Computed values

1. ordered Hf₀.₂Zr₀.₈O₂ in I4/m: PBE volume per atom 11.1 Å³ per atom
2. WTi₃O₈ (tungsten titanium oxide) in C222, +1.5% isotropic strain within the (010) plane: PBEsol longest O bond length in the first coordination shell 2.044 Å, lattice strain Δd/d0 of the (010) planes -2.505 %
3. Ge3Si13 in Cm, +1.6% biaxial strain in the (001) plane, other dimensions held: PBEsol harmonic mean of the directional hole effective masses 0.181 m_0
4. Zn2SeTe in P2: Stillinger-Weber (force field) (remark: doubtful: it relaxed to a cell whose proportions differ from the given one's by over 8%) K0 93 GPa